{"compound": "4H-SiC", "space_group": "P63mc", "system": "B on C's site next to interstitial C, 4H polytype, charge 0, spin 1/2, on the quasi-cubic site of C, about Cs symmetry, nucleus: Si with 3 C at 1.86 to 1.87 Å and 1 B at 1.87 Å, 2.88 Å from the atom with the most spin", "method": "hybrid DFT (HSE06)", "remark": "this charge is never the stable one; the isotropic part lacks core polarization", "isotropic ²⁹Si hyperfine coupling a [MHz]": -129, "axial ²⁹Si hyperfine coupling b (A∥ = a + 2b) [MHz]": -13.3}
{"compound": "Si2N2O", "space_group": "Cmc21", "system": "F on O's site next to a vacancy of Si, charge -1, spin 1, about C1 symmetry, nucleus: Si with 1 O at 1.62 Å and 3 N at 1.69 to 1.74 Å, 3.41 Å from the atom with the most spin", "method": "PBEsol on HSE06 geometries", "remark": "the isotropic part lacks core polarization", "isotropic ²⁹Si hyperfine coupling a [MHz]": 13.9, "axial ²⁹Si hyperfine coupling b (A∥ = a + 2b) [MHz]": -0.78}
{"compound": "beta-Si3N4", "space_group": "P63/m", "system": "Fe on Si's site, charge -1, spin 5/2, about Cs symmetry, nucleus: Si with 4 N at 1.68 to 1.75 Å, 3.01 Å from the atom with the most spin, mean of 3 alike", "method": "hybrid DFT (HSE06)", "remark": "the isotropic part lacks core polarization", "isotropic ²⁹Si hyperfine coupling a [MHz]": -2.33, "axial ²⁹Si hyperfine coupling b (A∥ = a + 2b) [MHz]": -0.53}
{"compound": "diamond cubic elemental silicon", "space_group": "Fd-3m, #227", "system": "Ni at a substitutional site (NiSi), charge -1, spin 1/2, about Cs symmetry, nucleus: Si with 4 Si at 2.36 Å, 5.98 Å from the atom with the most spin, mean of 2 alike", "method": "DD-PBE0 on HSE06 geometries", "remark": "not the lowest state that a search found; the ground state is unsure; the isotropic part lacks core polarization", "isotropic ²⁹Si hyperfine coupling a [MHz]": -21.1, "axial ²⁹Si hyperfine coupling b (A∥ = a + 2b) [MHz]": -3.50}
{"compound": "low quartz (silicon(IV) oxide)", "system": "Be substitutional on Si (BeSi), charge -1, spin 1/2, about C1 symmetry, nucleus: Si with 4 O at 1.61 to 1.62 Å, 4.25 Å from the atom with the most spin", "method": "DD-PBE0 on HSE06 geometries", "remark": "the isotropic part lacks core polarization", "isotropic ²⁹Si hyperfine coupling a [MHz]": -1.55, "axial ²⁹Si hyperfine coupling b (A∥ = a + 2b) [MHz]": -0.34}
{"compound": "zinc blende Si0.5Ge0.5", "system": "Ge monovacancy (VGe), an ordered alloy, charge -1, spin 1/2, about Cs symmetry, nucleus: Si with 4 Ge at 2.40 to 2.43 Å, 4.14 Å from the atom with the most spin", "method": "r2SCAN on HSE06 geometries", "remark": "a lower, rearranged state exists; the state is in doubt; the ground state is unsure; the isotropic part lacks core polarization", "isotropic ²⁹Si hyperfine coupling a [MHz]": -30.3, "axial ²⁹Si hyperfine coupling b (A∥ = a + 2b) [MHz]": -4.80}
{"compound": "monoclinic hafnium(IV) oxide", "space_group": "P21/c, #14", "system": "Si–N defect pair (Si_Hf–N_i), charge 0, spin 1/2, about C1 symmetry, nucleus: Si with 4 O at 1.68 to 1.85 Å and 1 N at 1.87 Å, part of the defect, 1.87 Å from the atom with the most spin", "method": "hybrid DFT (HSE06)", "remark": "this charge is never the stable one; the isotropic part lacks core polarization", "isotropic ²⁹Si hyperfine coupling a [MHz]": 32.7, "axial ²⁹Si hyperfine coupling b (A∥ = a + 2b) [MHz]": 0.62}